Simulation summary

## clean (001)-oriented monoclinic HfO₂ surface, surface Hf atom (bonded to 4 O and 2 H; 0.8 Å below the adsorbate-free surface's top heavy atom) beside reacted SiHMe3 (split into C3H9Si (on Hf and O) and H (on Hf)), θ = 0.95 nm⁻²
PBEsol ΔSCF on r2SCAN+rVV10 geometries results
remark: its lab check passed, but had no case like this; the surface is metastable, as it has a lower form; its calibration, in a metal, may not carry over; other products may be lower; less sure for a transition metal in a compound
core-level Hf 4f7/2 binding energy (from the vacuum level of the adsorbate-free surface, calibrated to one measured line): 21.75 eV